r2SCAN run on Ti substitution for Mo at the (103)[010] symmetric tilt GB in C11b-type MoSi2, lowest-energy site, one solute atom per 0.99 nm² finished: closest Ti-Si separation at the solute atom = 2.55 Å, closest Ti-Mo separation at the solute atom = 3.11 Å, Bader charge of the Ti solute = 1.19 e, Voronoi volume of the Ti solute = 13.6 Å3